DFT results

compound; space group; case; functional; remark; result
initially bare tetragonal SrTiO3(001), SrO-ended, after replacing 5.0 O per nm² by S; -; surface area of 1.21 nm² per cell; rev-vdW-DF2//r2SCAN+rVV10; -; vacuum level offset between the modified and unmodified surfaces (modified minus unmodified), referenced to the bulk-like region of the slab 2.60 eV
the gas-phase reaction CoCp(CO) + Si(OOH)(OSiH3)3 → CoH(OOSi(OSiH3)3)Cp(CO); -; "second reactant: a molecular model of a hydroperoxide; surface modeled: silica"; ωB97M-V//ωB97X-D3(BJ); -; "Eckart tunneling coefficient of the highest-lying TS along the singlet reaction path at 100 °C 2.8; Eckart tunneling coefficient of the highest-lying TS along the singlet reaction path at 200 °C 1.8; Eckart tunneling coefficient of the highest-lying TS along the singlet reaction path at 300 °C 1.5; Eckart tunneling coefficient of the highest-lying TS along the singlet reaction path at 400 °C 1.3"
zinc-blende GaAs; -; silicon substitutional on arsenic neighboring a copper substitutional on gallium (SiAs–CuGa), charge -1, atom: As with 1 Cu at 2.35 Å and 3 Ga at 2.43 to 2.46 Å, 2.4 Å from the defect; HSE06 ΔSCF on r2SCAN geometries; "such values missed their lab check; one k-point can split like atoms by about 0.3 eV"; As 3d BE shift vs. pristine crystal -0.62 eV
beta-Ga2O3; -; gallium vacancy defect neighboring an indium substitutional on gallium (VGa–InGa), charge -2, spin 1/2, on the Ga site with 4 O at a mean 1.84 Å and the Ga site with 6 O at a mean 2.00 Å, about Cs symmetry, nucleus: Ga with 6 O at 1.87 to 2.19 Å, part of the defect, 6.53 Å from the atom with the most spin; HSE06; the isotropic part lacks core polarization; "Fermi contact term for ⁶⁹Ga -0.60 MHz; Ga-69 dipolar hyperfine constant A_dip (A∥ = A_iso + 2A_dip) 0.08 MHz"
aqueous reaction Si(CH3)2(OSiH3)(C(CH3)3) + H2O → Si(OH)(CH3)2(C(CH3)3) + SiH3(OH); -; purely implicit solvation in pure water, undissociated molecules at 1 M; ωB97M-V/C-PCM//B3LYP-D4; checked against only a few measurements; Gibbs free energy of reaction at 25 °C 8.9 kJ mol⁻¹
ordered Hf0.5Zr0.5O2; Pc; scandium substitutional on hafnium neighboring a carbon substitutional on oxygen (ScHf–CO), polar orthorhombic phase, Hf and Zr in alternate (001) planes, charge 0, spin 1/2, on the O site with 2 Hf and 1 Zr at a mean 2.11 Å, about C1 symmetry, nucleus: Hf with 6 O at 2.09 to 2.39 Å and 1 C at 2.23 Å, 2.23 Å from the atom with the most spin; DD-PBE0 on HSE06 geometries; "this charge is never the stable one; the isotropic part lacks core polarization"; "Hf-177 isotropic HFCC 209 MHz; dipolar ¹⁷⁷Hf hyperfine coupling constant T (A∥ = a_iso + 2T) 16.6 MHz"
Ru/Ag(111) (single adatom, 1.5% biaxial tensile strain); -; -; r2SCAN+rVV10; -; "nearest-neighbor Ag distance at the saddle point of the minimum-barrier hop 2.62 Å; height above the topmost atom of the clean surface at the saddle point of the lowest-barrier hop 1.94 Å; net atomic charge from Bader analysis at the saddle of the easiest hop 0.15 e; adatom local spin magnetic moment, magnitude, by Hirshfeld analysis at the saddle of the minimum-barrier hop 2.83 μ_B"
amorphous multicomponent oxide with In, Ga and Zn cations in a mole ratio of 2:3:1; -; "O atom (bonded to 2 In, 1 Ga and 1 Zn; 2.73 Å from the defect) at an O vacancy (charge +2; the missing O was bonded to 1 In and 2 Ga; nearest metals Ga at 2.2 Å, In at 2.2 Å, Ga at 2.8 Å, Zn at 3.0 Å and In at 3.1 Å)"; HSE06 on r2SCAN geometries; "such values missed their lab check; a learned potential made the glass"; ¹⁷O quadrupole coupling constant (C_Q) 2.35 MHz
Si-doped AlN (P63mc, 1.39% of Al sites substituted, 6.7×10²⁰ cm⁻³); -; neutral dopant superlattice, lattice fixed at the undoped r2SCAN value, C_s site, without SOC; r2SCAN; "not checked against measurements; another form is close in energy, and other methods may prefer it"; "calculated average position of the spin-majority impurity-derived gap band with respect to the valence band top 4.14 eV; calculated lower edge of the majority-spin in-gap impurity band relative to the VBM 4.04 eV; calculated energy above E_v of the top of the majority-spin impurity band in the band gap 4.18 eV; occupancy of the majority-spin in-gap impurity band 100 %; Si character of the majority-spin in-gap impurity band 19 %; weight of the majority-spin in-gap impurity band on the neighbors of Si 30 %"
Ge(100)-(2×1), with one H on each dimer atom; -; "etch step (*Ge)GeF3 + HF(g) + NH3(g) → *GeH + GeF4(g) + NH3(g) (HF breaking the last Ge-Ge back bond, with NH3 as the proton's relay; once the site has reacted with 2 HF), 1.28 nm² cell"; HSE06-D3(BJ)//r2SCAN+rVV10; its k-points omit Γ, so the gap may be too wide; "calculated thin-slab bandgap (before the etch step, surface states included) 1.85 eV; highest occupied level of the slab relative to the vacuum level before reaction -5.67 eV; E_LUMO (slab, before reaction, vs. vacuum) -3.82 eV"
isolated Ga adatom on W(100); -; -; transition-state theory on RPBE with r2SCAN+rVV10's prefactor; the same calculation in r2SCAN+rVV10 missed its lab check on barriers; "jump rate per path along the easiest diffusion direction at 25 °C 1e-05 s⁻¹; jump rate per path along the easiest diffusion direction at 100 °C 0.037 s⁻¹; jump rate per path along the easiest diffusion direction at 250 °C 420 s⁻¹; jump rate per path along the easiest diffusion direction at 400 °C 76000 s⁻¹"
HCHO* decomposition to CH2* and O* on the (0001) face of ruthenium carrying 2.5 acetylacetonate groups per square nanometer; -; 1.59 nm² cell, acac: acetylacetonate; r2SCAN+rVV10//rev-vdW-DF2; "the same calculation in rev-vdW-DF2 missed its lab check on clean surfaces' barriers; the barrier may be too high, as the path starts above the reactants' lowest state; the clean surface's cell may differ in width"; transition-state destabilisation relative to the clean surface, both energies referenced to the gas (positive = less stable) 0.18 eV